With HSE06, we obtain for NiPt7 [Fm-3m] (remark: doubtful) a min. optical phonon freq. at Γ (imag. as negative) of 77.20 cm^-1.

With MACE-MPA-0 (machine-learned potential), we obtain for PtLi7 [Fm-3m] a min. optical phonon freq. at Γ (imag. as negative) of 70.85 cm^-1.

Calculations on Pb3TaSn2O9 [P-3m1] with MACE-MPA-0 (machine-learned potential) yield a min. optical phonon freq. at Γ (imag. as negative) of -69.11 cm^-1.

With PBEsol, we obtain for Ni4ZrHf [P-3m1] a min. optical phonon freq. at Γ (imag. as negative) of 64.21 cm^-1.

With PET-OMat-S (machine-learned potential), we obtain for PbMg4Se2Te3 [I-4m2] a min. optical phonon freq. at Γ (imag. as negative) of 13.30 cm^-1.

Calculations on Mo2NbGe2Si4 [Fmm2] with PET-OMAD-S (machine-learned potential) yield a min. optical phonon freq. at Γ (imag. as negative) of 137.7 cm^-1.

Calculations on Cd2Zn2SeTe3 [Amm2] with MACE-MPA-0 (machine-learned potential) yield a min. optical phonon freq. at Γ (imag. as negative) of 31.30 cm^-1.

Calculations on PbSiO4 [F-43m] (on the lattice of SnSiO4) with PBEsol yield a min. optical phonon freq. at Γ (imag. as negative) of -221.5 cm^-1.